Computed values

We ran rVV10 on a neutral Te-on-Ge antisite (TeGe) in Ge2As2Te5 (#164) (supercell of 36 atoms) and found that its mean outward shift of the defect site's first shell of neighbours is 0.117 Å and its largest shift of a host atom is 0.127 Å.
We ran LDA on an isolated sheet of ordered MoS1.5Se0.5 (#8) (2 layers thick) (remark: doubtful) and found that its electron affinity is 4.86 eV.
When Au4Ga2Sn4BiSb (P-42m) is calculated with r2SCAN (remark: doubtful), the density of states within about 0.4 eV of the Fermi level is 0.460 states/eV per atom.
When the (111) surface of Li2O (Fm-3m) (10.7 Å film) is calculated with r2SCAN (remark: doubtful: it includes the strain energy of another functional's geometry), the surface energy is 0.66 J/m².
We ran PBE+D3 on a sheet of Sb2SSeTe (P21/m) (1 layer) and found that its hole mass (harmonic mean over directions) is 0.368 m_e.
When Zn on the In site (ZnIn) in ordered In0.25Ga0.75S (#156) (1 of 4 replaced) is calculated with optB88-vdW (remark: doubtful: it includes the strain energy of another functional's geometry), the substitution energy is 0.49 eV.
We ran PBEsol on Ca on the La site (CaLa) in LaB6 (#221) (1 of 8 replaced) and found that its substitution energy is 1.25 eV.
We ran PBE on a neutral Ga-on-Al antisite (GaAl) (site 3 of 5) in GaAl5N6 (#8) (36-site supercell, all Δμ = 0 relative to the elemental phases) and found that its formation energy is 1.89 eV.
We ran r2SCAN on the (001) AgCu surface (#129) (14.3-Å-thick slab) and found that its mean distance to the nearest neighbour is 2.591 Å, its distance between the film's outermost nuclei is 12.41 Å and its shortest distance between two atoms is 2.488 Å.
When the (111) surface of Al2Ti (Fm-3m) (7.1 Å film) is calculated with PBEsol (remark: doubtful: the cells may differ in a second way, such as a distortion that only some of them made, so their differences needn't come from the stated change), the mean distance to the nearest neighbour is 2.631 Å, the distance between the film's outermost nuclei is 4.438 Å and the shortest distance between two atoms is 2.615 Å.
We ran r2SCAN on a neutral Sb vacancy defect (VSb) in Ga6P3Sb2As (#1) (supercell of 48 atoms) and found that its mean outward shift of the defect site's first shell of neighbours is -0.489 Å and its largest shift of a host atom is 0.684 Å.
We ran PET-OMat-S (machine-learned potential) on the (100) surface of TiWNi4 (C2/m) (7.7 Å film) and found that its surface energy is 2.44 J/m².